- α-cristobalite SiO$_{2}$(101) with 4.9 Q³ silanols/nm², adsorbed product of the step O-HfI3* + NH3 → O-HfI2(NH2)* + HI (earlier: HfI4 binds at O-H and loses I as HI), coverage 0.61 per nm²: r²SCAN on r²SCAN+rVV10 geometries (remark: the product may have lower forms) adsorption-induced vacuum level shift ΔE$_{vac}$ (relative to the surface without adsorbate) 0.17 eV
- hydroxylated α-Al$_{2}$O$_{3}$(0001) termination with 15.3 μ-OH/nm², adsorbed product of the step O-AlMe2* + O3 → O-AlMe(CH2-OOOH)* (earlier: AlMe3 monomer binds at O-H and loses Me as CH4), coverage 0.73 per nm²: r²SCAN on r²SCAN+rVV10 geometries (remark: the product may have lower forms) adsorption-induced vacuum level shift ΔE$_{vac}$ (relative to the surface without adsorbate) 0.93 eV